DFT results

Co6MnO8 in Fm-3m | DFT-PBE (remark: not the ground state) | density ρ 5.923 g cm⁻³ | mean nearest-neighbour distance 2.020 Å | lattice parameter a 8.442 Å | average Co-site bond length (6 nearest neighbors) 2.116 Å
HfZrNi2Al2 in Amm2, +1% (001) biaxial strain | DFT-PBEsol | calculated energy gap 0.00 eV
ordered HgSe0.5Te0.5 in R3m, external pressure of 3 GPa | Stillinger-Weber (force field) | volume 29.0 Å³ per atom
RuAl2 in Fddd | DFT-PBE (remark: doubtful: the gap is so narrow that the bands may be crossed or inverted) | calculated min. direct gap 1.185 eV